Crystal	Space group	System	Theory	Near-Fermi-level density of states (DOS, window half-width ≈ 0.2 eV) [states/eV per atom]	Spin polarization near the Fermi level [%]	max. atomic spin moment m<sub>s</sub> [μB]
orthorhombic Fe<sub>4</sub>PtPdNi<sub>2</sub>	Cmmm	P = 5 GPa	TASK	0.561	-59.07	3.145